Calculated properties

## C14H12N2O3 (Cc)
r2SCAN+rVV10 results
enthalpy of formation: -0.12 eV per atom